Calculated properties

| Crystal | System | Method | Remark | Result |
|---|---|---|---|---|
| electron-impact dissociative attachment of SnF3I gas forming SnF3 and I⁻ | - | r2SCAN-D4//ωB97X-D3(BJ) | not checked against measurements | thermochemical onset at 0 K -0.59 eV |
| H interstitial in amorphous In-Ga-Zn-O (In:Ga:Zn = 10:1:1) | average over samples, Fermi energy at the conduction band bottom, with respect to ½H2 | HSE06 | a learned potential made the glass; not checked against measurements | formation energy of the energetically most favourable site, charge +1 -1.72 eV; formation energy of the charge -1 defect at its most stable site, with only hydrides counted in the -1 state 0.77 eV |
| electron-impact dissociative attachment of IrOBr gas forming IrBr and O⁻ | - | PBE0-D3(BJ)//ωB97X-D3(BJ) | not checked against measurements | thermochemical onset at 0 K 3.60 eV |
| MoOBr4* → MoOBr3* + Br* on Mo(321) | - | RPBE//rev-vdW-DF2 | this method puts whole depositions too far uphill | reaction energy relative to isolated adsorbed species, without coadsorbate interactions -2.42 eV |